{"formula": "beta-silicon nitride", "case": "S replacing N (S(N)), charge +1, on the N site with 3 Si at 1.73 Å, atom: N with 3 Si at 1.69 to 1.74 Å, 2.9 Å from the defect", "xc": "HSE06 ΔSCF on r²SCAN geometries", "remark": "such values missed their lab check", "core-level N 1s binding-energy shift (relative to the same site in the perfect crystal) [eV]": 0.66, "core-level N 1s binding-energy shift (relative to the mean over N's sites in the perfect crystal) [eV]": 0.76}
{"formula": "α-cristobalite SiO2(101) with 4.9 single silanols per nm²", "case": "N atom (in C6H16MoN3; bonded to C and Mo) of the adsorbed product of the step O-Mo(NtBu)2(NMe2)* → O-Mo(NtBu)(NMe2)(NH)* + Me2C=CH2 (earlier: Mo(NtBu)2(NMe2)2 binds at O-H and loses NMe2 as HNMe2), coverage 0.61 per nm²", "xc": "PBEsol ΔSCF on r²SCAN+rVV10 geometries", "remark": "not checked against measurements; the product may have lower forms", "core-level N 1s binding-energy shift (relative to N bonded to C and Mo in gaseous Mo(NtBu)2(NMe2)2) [eV]": 1.06}